Computed values

| formula | symmetry | method | result |
|---|---|---|---|
| BaCaZnBi2 | Cmc21 | r2SCAN+rVV10 | conduction-band density-of-states effective mass 0.38 m_0; effective density of states in the conduction band at room temperature 5.9e+18 cm⁻³; energy offset of the second conduction band from the first 1.00 eV; effective mass of a hole (m*h) 0.29 m_0; density of states effective mass of holes 0.57 m_0; NV (300 K) 1.1e+19 cm⁻³ |
| ytterbium dirhodium disilicide (YbRh2Si2) | I4/mmm | r²SCAN | reflectance at a wavelength of 450 nm 44 %; reflectance at a wavelength of 550 nm 56 %; reflectance at a wavelength of 633 nm 55 %; reflectance at a wavelength of 650 nm 55 % |
| La4C2Br5 | Immm | r2SCAN+rVV10 | imaginary part of the interband dielectric function at 0.5 eV 6.4; imaginary part of the interband dielectric function at 0.75 eV 0.72; imaginary part of the interband dielectric function at 1 eV 0.67; imaginary part of the interband dielectric function at 1.25 eV 1.1; imaginary part of the interband dielectric function at 1.5 eV 2.3; imaginary part of the interband dielectric function at 2 eV 3.3 |
| Pt7Au | Fm-3m | r²SCAN | Pt–Au nearest-neighbor distance 2.80 Å; dNN(Pt–Pt) 2.80 Å |
| TmAlCO | P63mc | r²SCAN | me* (∥ ab) 0.35 m_0; me*[001] 1.5 m_0 |
| TaW7 | P4/mmm | r²SCAN | real part of the relative permittivity at 633 nm -0.94; imaginary dielectric function ε2(633 nm) 25 |
| Na3Tl3MgI8 | R-3m | r2SCAN+rVV10 | ΔEf -1.09 eV/atom |
| V2GaC | P63/mmc | r²SCAN | ⟨ε2^inter⟩ (800–2500 nm) 25 |
| CsSrBi | P4/nmm | r2SCAN+rVV10 | energy above the ground-state hull 0.0 meV per atom; cohesion energy 2.66 eV/atom; ρ 4.84 g/cm^3; formation energy per atom including spin-orbit coupling -0.893 eV/atom |
| C2H8Ag2ClN5O3S2 | P-1 | r2SCAN+rVV10 | effective mass of electrons at an angle of 4° to the crystallographic b axis 7.0 m_0; electron effective mass at 16° from the normal to the ab plane 40 m_0 |
| C16H20CoN14S2 | P-1 | r2SCAN+rVV10 shifted to the HSE06 gap | direct absorption onset at α = 1 μm⁻¹ 4.90 eV; computed excess of the optical onset over the energy gap 1.04 eV; direct absorption onset at α = 10 μm⁻¹ 4.96 eV; linear absorption coefficient (direct transitions, 589 nm) 0.00 per μm; ideal solar cell efficiency η (thickness L = 0.5 μm, direct absorption) 0.0 % |
| Y3Ir2In3 | P-62m | r²SCAN | absorption cross section per unit volume of a small sphere in water from 400 to 700 nm 20 μm²/μm³; absorption cross section per unit volume of a small sphere in water from 700 to 1350 nm 4.8 μm²/μm³ |
| FeTa4Se8 | P63/mmc | r²SCAN | density of states at the Fermi energy including spin-orbit interaction 0.35 per eV per atom |
| Sc2FeRu5B2 | P4/mbm | r²SCAN | C11 340 GPa; C12 179 GPa; C13 151 GPa; C33 390 GPa; C44 118 GPa; C66 107 GPa |
| double perovskite lead manganese tungstate | Pnma | r2SCAN+U | energy above the ground-state hull 0.0 meV per atom; ρ 9.02 g/cm^3 |
| Sc6IrZn3 | P21/m | r²SCAN | 3d orbital population per Sc atom (occupied states) 2.0; Sc 3d-band center vs. EF (occupied states) -1.65 eV; 5d orbital population per Ir atom (occupied states) 8.1; Ir 5d-band center vs. EF (occupied states) -3.16 eV; 3d orbital population per Zn atom (occupied states) 9.9; Zn 3d-band center vs. EF (occupied states) -7.20 eV |
| La8RuAg2C | P-1 | r²SCAN | C44 14.6 GPa; C55 14.7 GPa; C66 13.9 GPa; C14 -0.6 GPa; C15 0.8 GPa; C16 2.5 GPa |
| Ra2TaMoO6 | Fm-3m | r2SCAN+U | magnitude of e²qQ/h at the O site 2.56 MHz; highest pure quadrupole resonance frequency of oxygen 0.767 MHz |
| BaIr6Ga12 | R-3m | r²SCAN | reflection dip wavelength λ_dip 740 nm; minimum reflectance of the dip 41 % |
| AgZnF5 | C2/c | r²SCAN | Zn–F nearest-neighbor distance 1.86 Å; Ag–F nearest-neighbor distance 1.93 Å |
| Ba2Cu2Se2S | C2/m | r2SCAN+rVV10 | average electron effective mass 0.51 m_0 |
| CuNpSe2 | P21/c | r²SCAN | C44 38.2 GPa; C55 31.7 GPa; C66 43.1 GPa; C15 4.2 GPa; C25 -2.9 GPa; C35 -0.1 GPa |
| Hf2TiAlC | P4/mmm | r²SCAN | absolute value of the spin moment μS at the Ti site (SOC included) 0.25 μB |
| Cs3Ag(PO4)2 | C2/m | r²SCAN | conduction-band density-of-states effective mass 7.2 m_0; effective density of states in the conduction band at room temperature 4.8e+20 cm⁻³; energy offset of the second conduction band from the first 4.97 eV; effective mass of a hole (m*h) 7.2 m_0; density of states effective mass of holes 16 m_0; NV (300 K) 1.6e+21 cm⁻³ |